Simulation summary

formula	space group	case	method	remark	result
Al3Ni	Pnma	antisite disorder, long-range order parameter 0.00, where 1 is ordered and 0 random, atoms at rest, averaged over directions	LDA + Kubo-Greenwood on PBEsol geometries	not checked against measurements; the lattice partly rebuilt itself on relaxing; a cell changed shape, which a film might not allow	residual (zero-temperature) resistivity 77.2 μΩ·cm
cubic NTi	No. 225	Si randomly substituted for Ti, c = 2.9/100 per lattice site, or 6% relative to Ti sites only, static ions, directional average	LDA + Kubo-Greenwood on PBEsol geometries	not checked against measurements	residual (zero-temperature) resistivity 28.9 μΩ·cm; ρ_res/c (c = defect concentration) 10 μΩ cm per % of sites
cubic HfN	No. 225	C randomly substituted for N, c = 2.9/100 per lattice site, or 6% relative to N sites only, static ions, directional average	LDA + Kubo-Greenwood on PBEsol geometries	not checked against measurements	residual (zero-temperature) resistivity 1.9 μΩ·cm; ρ_res/c (c = defect concentration) 0.66 μΩ cm per % of sites
cubic NZr	No. 225	Cl randomly substituted for N, c = 2.9/100 per lattice site, or 6% relative to N sites only, static ions, directional average	PBEsol + Kubo-Greenwood	not checked against measurements	residual (zero-temperature) resistivity 16.7 μΩ·cm; ρ_res/c (c = defect concentration) 5.8 μΩ cm per % of sites
non-crystalline IrSi	-	prepared by melt quenching, static atoms	r2SCAN + Kubo-Greenwood on PBEsol geometries	this method missed its lab check on glasses; the true value may be far higher, owing to localization; a learned potential made the glass	residual electrical resistivity ρ_res 407 μΩ·cm
orthorhombic NiSi	No. 62	randomly located nickel vacancy defects (V_Ni), c = 6.2/100 per lattice site, or 12% relative to Ni sites only, static ions, directional average	PBEsol + Kubo-Greenwood	not checked against measurements; a cell changed shape, which a film might not allow	residual (zero-temperature) resistivity 57.1 μΩ·cm; ρ_res/c (c = defect concentration) 9.1 μΩ cm per % of sites
amorphous FeSi2	-	melt-quenched, begun with parallel moments, atoms at rest, two spin channels in parallel	LDA + Kubo-Greenwood on PBEsol geometries	the same calculation in PBEsol missed its lab check on glasses; spin mixing could raise it; the true value may be far higher, owing to localization; it may even be an insulator; such Si-rich glasses come out far too low; functionals differ widely on it; a learned potential made the glass	residual electrical resistivity ρ_res 744 μΩ·cm
TaC	Fm-3m	randomly placed H atoms on C sites, 12.0 per 100 lattice sites, or 24% of the C sites, atoms at rest, averaged over directions	r2SCAN + Kubo-Greenwood on PBEsol geometries	not checked against measurements	residual (zero-temperature) resistivity 135 μΩ·cm; ρ_res/c (c = defect concentration) 11 μΩ cm per % of sites
TiC	Fm-3m	randomly placed O atoms on C sites, 12.0 per 100 lattice sites, or 24% of the C sites, atoms at rest, averaged over directions	LDA + Kubo-Greenwood on PBEsol geometries	not checked against measurements; may be somewhat high, as the method gives the perfect crystal a resistivity too	residual (zero-temperature) resistivity 57.6 μΩ·cm; ρ_res/c (c = defect concentration) 4.8 μΩ cm per % of sites
cubic AlNi	No. 221	randomly located nickel vacancy defects (V_Ni), c = 2.8/100 per lattice site, or 6% relative to Ni sites only, static ions, directional average	r2SCAN + Kubo-Greenwood on PBEsol geometries	not checked against measurements	residual (zero-temperature) resistivity 10.7 μΩ·cm; ρ_res/c (c = defect concentration) 3.8 μΩ cm per % of sites
cubic Rh	No. 225	P randomly substituted for Rh, 12.0 defects per 100 lattice sites, static lattice, directionally averaged	LDA + Kubo-Greenwood on PBEsol geometries	not checked against measurements; many defects may have changed form on relaxing	residual (zero-temperature) resistivity 54.0 μΩ·cm; ρ_res/c (c = defect concentration) 4.5 μΩ cm per % of sites
tetragonal Si2W	No. 139	randomly located tungsten vacancy defects (V_W), c = 12.2/100 per lattice site, or 37% relative to W sites only, static ions, directional average	LDA + Kubo-Greenwood on PBEsol geometries	not checked against measurements; over 15% unsure, as the sampled cells differ; the true value may be far higher, owing to localization; the host has few or slow carriers, so it may be off severalfold; many defects may have changed form on relaxing; a cell changed shape, which a film might not allow	residual (zero-temperature) resistivity 419 μΩ·cm; ρ_res/c (c = defect concentration) 34 μΩ cm per % of sites
tetragonal NW2	No. 141	Si randomly substituted for W, c = 6.2/100 per lattice site, or 9% relative to W sites only, static ions, directional average	PBEsol + Kubo-Greenwood	not checked against measurements; many defects may have changed form on relaxing	residual (zero-temperature) resistivity 113 μΩ·cm; ρ_res/c (c = defect concentration) 18 μΩ cm per % of sites
non-crystalline CuAl2	-	prepared by melt quenching, static atoms	PBEsol + Kubo-Greenwood	the same calculation in r2SCAN missed its lab check on glasses; a learned potential made the glass	residual electrical resistivity ρ_res 34.9 μΩ·cm
cubic AlMo3	No. 223	randomly located aluminum vacancy defects (V_Al), c = 6.2/100 per lattice site, or 25% relative to Al sites only, static ions, directional average	LDA + Kubo-Greenwood on PBEsol geometries	not checked against measurements	residual (zero-temperature) resistivity 79.2 μΩ·cm; ρ_res/c (c = defect concentration) 13 μΩ cm per % of sites
hexagonal Si2V	No. 180	randomly distributed O interstitials, 3.2 defects per 100 lattice sites, static lattice, directionally averaged	r2SCAN + Kubo-Greenwood on PBEsol geometries	not checked against measurements; the host has few or slow carriers, so it may be off severalfold; the interstitials may not be on their most stable site; another site could change it twofold or more	residual (zero-temperature) resistivity 144 μΩ·cm; ρ_res/c (c = defect concentration) 45 μΩ cm per % of sites
orthorhombic AlZr	No. 63	randomly located aluminum vacancy defects (V_Al), c = 6.2/100 per lattice site, or 12% relative to Al sites only, static ions, directional average	PBEsol + Kubo-Greenwood	not checked against measurements; run without spin, though such a defect may be magnetic	residual (zero-temperature) resistivity 126 μΩ·cm; ρ_res/c (c = defect concentration) 20 μΩ cm per % of sites
tetragonal MoSi2	No. 139	randomly located silicon vacancy defects (V_Si), c = 12.2/100 per lattice site, or 18% relative to Si sites only, static ions, directional average	r2SCAN + Kubo-Greenwood on PBEsol geometries	not checked against measurements; over 15% unsure, as the sampled cells differ; the host has few or slow carriers, so it may be off severalfold; the lattice partly rebuilt itself on relaxing; a cell changed shape, which a film might not allow; not fully relaxed	residual (zero-temperature) resistivity 264 μΩ·cm; ρ_res/c (c = defect concentration) 22 μΩ cm per % of sites
cubic NiSi2	No. 225	randomly distributed H interstitials, 12.1 defects per 100 lattice sites, static lattice, directionally averaged	PBEsol + Kubo-Greenwood	not checked against measurements; over 15% unsure, as the sampled cells differ; many defects may have changed form on relaxing; not fully relaxed	residual (zero-temperature) resistivity 38.5 μΩ·cm; ρ_res/c (c = defect concentration) 3.2 μΩ cm per % of sites
RhAl	Pm-3m	randomly placed Al vacancies, 11.8 per 100 lattice sites, or 24% of the Al sites, atoms at rest, averaged over directions	r2SCAN + Kubo-Greenwood on PBEsol geometries	not checked against measurements	residual (zero-temperature) resistivity 35.6 μΩ·cm; ρ_res/c (c = defect concentration) 3.0 μΩ cm per % of sites
monoclinic AlCu	No. 12	randomly located copper vacancy defects (V_Cu), c = 6.0/100 per lattice site, or 12% relative to Cu sites only, static ions, directional average	PBEsol + Kubo-Greenwood	not checked against measurements; over 15% unsure, as the sampled cells differ	residual (zero-temperature) resistivity 13.7 μΩ·cm; ρ_res/c (c = defect concentration) 2.3 μΩ cm per % of sites
hexagonal Co	No. 194	randomly distributed C interstitials, 12.0 for every 100 sites of the host lattice, starting from ferromagnetic order, stationary atoms, mean over transport directions, conductivities of both spins summed	LDA + Kubo-Greenwood on PBEsol geometries	not checked against measurements; spin mixing could raise it; functionals differ widely on it	residual (zero-temperature) resistivity 41.7 μΩ·cm; ρ_res/c (c = defect concentration) 3.5 μΩ cm per % of sites
amorphous Cu65Si35	-	melt-quenched, atoms at rest	PBEsol + Kubo-Greenwood	the same calculation in r2SCAN missed its lab check on glasses; a learned potential made the glass	residual electrical resistivity ρ_res 107 μΩ·cm
cubic NTa	No. 225	Cl randomly substituted for N, c = 2.9/100 per lattice site, or 6% relative to N sites only, static ions, directional average	r2SCAN + Kubo-Greenwood on PBEsol geometries	not checked against measurements; may be somewhat high, as the method gives the perfect crystal a resistivity too; the perfect host distorts too; part may come from the host's own distortion	residual (zero-temperature) resistivity 76.1 μΩ·cm; ρ_res/c (c = defect concentration) 26 μΩ cm per % of sites
Al	Fm-3m	randomly placed interstitial B atoms, 12.0 per 100 lattice sites, atoms at rest, averaged over directions	PBEsol + Kubo-Greenwood	not checked against measurements	residual (zero-temperature) resistivity 26.9 μΩ·cm; ρ_res/c (c = defect concentration) 2.2 μΩ cm per % of sites
Al4Ca	I4/mmm	antisite disorder, long-range order parameter 0.75, where 1 is ordered and 0 random, atoms at rest, averaged over directions	LDA + Kubo-Greenwood on PBEsol geometries	not checked against measurements; the lattice partly rebuilt itself on relaxing; a cell changed shape, which a film might not allow	residual (zero-temperature) resistivity 101 μΩ·cm
cubic Ta	No. 229	P randomly substituted for Ta, 12.0 defects per 100 lattice sites, static lattice, directionally averaged	r2SCAN + Kubo-Greenwood on PBEsol geometries	not checked against measurements; the lattice partly rebuilt itself on relaxing	residual (zero-temperature) resistivity 95.0 μΩ·cm; ρ_res/c (c = defect concentration) 7.9 μΩ cm per % of sites
TiSi2	Cmcm	antisite disorder, long-range order parameter 0.75, where 1 is ordered and 0 random, atoms at rest, averaged over directions	LDA + Kubo-Greenwood on PBEsol geometries	not checked against measurements	residual (zero-temperature) resistivity 174 μΩ·cm
cubic CoSi	No. 198	randomly distributed C interstitials, 3.1 defects per 100 lattice sites, static lattice, directionally averaged	LDA + Kubo-Greenwood on PBEsol geometries	not checked against measurements; unreliable and perhaps mostly an artifact, as the method gives even the perfect crystal a sizable resistivity; the host has few or slow carriers, so it may be off severalfold; the interstitials may not be on their most stable site; another site could change it twofold or more	residual (zero-temperature) resistivity 395 μΩ·cm; ρ_res/c (c = defect concentration) 130 μΩ cm per % of sites
tetragonal AlTi	No. 123	Ti randomly substituted for Al, c = 2.9/100 per lattice site, or 6% relative to Al sites only, static ions, directional average	r2SCAN + Kubo-Greenwood on PBEsol geometries	not checked against measurements	residual (zero-temperature) resistivity 58.8 μΩ·cm; ρ_res/c (c = defect concentration) 20 μΩ cm per % of sites
non-crystalline Ir80B20	-	prepared by melt quenching, static atoms	PBEsol + Kubo-Greenwood	the same calculation in r2SCAN missed its lab check on glasses; a learned potential made the glass	residual electrical resistivity ρ_res 105 μΩ·cm
cubic Al3Sc	No. 221	randomly located scandium vacancy defects (V_Sc), c = 12.0/100 per lattice site, or 48% relative to Sc sites only, static ions, directional average	LDA + Kubo-Greenwood on PBEsol geometries	not checked against measurements	residual (zero-temperature) resistivity 71.8 μΩ·cm; ρ_res/c (c = defect concentration) 6.0 μΩ cm per % of sites